formula  space group  system  theory  remark  result
GeSi7C7Sn  Cm  -  rMS-RPBEl  -  electronic density of states near the Fermi level (within about 0.4 eV) 0.073 states/eV per atom
Mo4AlGeC2  P-6m2  Pb substituting for Ge, 1 in 4  r²SCAN  -  electronic density of states near the Fermi level (within about 0.4 eV) 0.561 states/eV per atom
Zr4Ti2Ni9  Cm  -  GGA-PBEsol  -  electronic density of states near the Fermi level (within about 0.4 eV) 0.816 states/eV per atom
Y6PtIn2  P-62m  Al substituting for In, 1 in 6  r²SCAN+SOC  -  electronic density of states near the Fermi level (within about 0.4 eV) 1.221 states/eV per atom
Ti4Si2CN  P-3m1  Ge substitutional on Si, 1 out of 8  MS-B86bl  -  electronic density of states near the Fermi level (within about 0.4 eV) 0.401 states/eV per atom
V7Pt  I4/mmm  Nb substitutional on vanadium (next to 4 Pt and 10 V), 1 out of 28  r²SCAN  -  electronic density of states near the Fermi level (within about 0.4 eV) 0.861 states/eV per atom
WAl12  Im-3  Si substitutional on Al, 1 out of 24  TM  -  electronic density of states near the Fermi level (within about 0.4 eV) 0.315 states/eV per atom
Sr3LaPt8  Cm  neutral missing Pt atom (site 1 of 4), cell size N_atoms = 36  HSE  -  electronic density of states near the Fermi level (within about 0.4 eV) 0.482 states/eV per atom
Pt2Se3S  P-3m1  -  DFT-LDA  -  electronic density of states near the Fermi level (within about 0.4 eV) 0.215 states/eV per atom
BaPd2Cu3  P6/mmm  -  SG4  -  electronic density of states near the Fermi level (within about 0.4 eV) 0.324 states/eV per atom
Sr2MgRhO6  R-3  S substitutional on O, 1 out of 18  OFR2  not the ground state  electronic density of states near the Fermi level (within about 0.4 eV) 0.436 states/eV per atom; DOS spin polarization near E_F -11.35 %; cell spin magnetic moment 8.705 Bohr magnetons; maximum site-projected spin moment 1.305 Bohr magnetons
Y3Si2  P4/mbm  Al substitutional on Si, x_Al = 6.25%  GGA-PBEsol  -  electronic density of states near the Fermi level (within about 0.4 eV) 0.855 states/eV per atom
CaCo2SiP  I4mm  Fe substitutional on Co, 1 out of 10  optPBE-vdW  -  electronic density of states near the Fermi level (within about 0.4 eV) 0.596 states/eV per atom
MoSi2C3  P63mc  P substitutional on C (next to 3 Mo and 1 Si), 1 out of 24  r²SCAN  -  electronic density of states near the Fermi level (within about 0.4 eV) 0.300 states/eV per atom
La2Pt4NiGa3  P-4m2  neutral missing Ga atom (5-fold site), cell size N_atoms = 30  r²SCAN  -  electronic density of states near the Fermi level (within about 0.4 eV) 0.600 states/eV per atom
Mg4PtSi2  R-3m  Al substitutional on Pt, 1 out of 4  HSE  -  electronic density of states near the Fermi level (within about 0.4 eV) 0.239 states/eV per atom